r2SCAN+D3(BJ) predicts that Ba2ClGaO3 (space group P4/nmm) (on the lattice of Ba2InO3Cl) has a lowest optical-branch frequency at the BZ center (negative for an imaginary mode) of -154.4 cm⁻¹, a direction-averaged optical dielectric constant of 3.970, a n_avg (long-wavelength limit, mean over directions) of 1.993 and a refractive index difference ne − no of -0.115. In the lab, unstrained MgSe (phase not stated) shows a refractive index of 2.44 (at 589 nm). In the lab, unstrained MgSe (rock salt, Fm-3m) shows an electronic permittivity of 5.9. r2SCAN+D3(BJ)-ATM predicts that B4 magnesium selenide (+2% biaxial strain in the (0001) plane) has a lowest optical-branch frequency at the BZ center (negative for an imaginary mode) of 63.27 cm⁻¹, a direction-averaged optical dielectric constant of 4.246, a n_avg (long-wavelength limit, mean over directions) of 2.061 and a refractive index difference ne − no of 0.026.